When BFeSr (100) (space group P4/nmm, No. 129) (7.4 Å film) is calculated with HSE (remark: doubtful), the work function is 3.11 eV.
We ran HSE on the (11-20) surface of TiNb2N3 (space group P-6m2) (8.7 Å film) and found that its work function is 3.95 eV.
We ran vdW-DF-C09 on Al3IrLa (100) (space group I4mm, No. 107) (6.4 Å film) and found that its work function is 3.53 eV.
We ran GGA-PBEsol on InMnPd2 (110) (space group Fm-3m, No. 225) (6.7 Å film) and found that its work function is 4.56 eV.
When Fe3S (100) (space group I-4, No. 82) (8.9 Å film) is calculated with GGA-PBEsol, the work function is 4.48 eV.
When FeIrSi2Y (100) (space group I-4m2, No. 119) (6.0 Å film) is calculated with GGA-PBEsol, the work function is 4.31 eV.
We ran GGA-PBEsol on MgScZn3 (001) (space group Cmcm, No. 63) (6.5 Å film) and found that its work function is 4.21 eV.
When Nb4W3 (0001) (space group R-3m, No. 166) (13.0 Å film) is calculated with HISS+SOC, the work function is 4.22 eV.